compound	space group	theory	shortest interatomic distance [Å]
ordered Sr0.5Ca0.5Cd2Sb2	C2/m, No. 12	PBEsol	2.843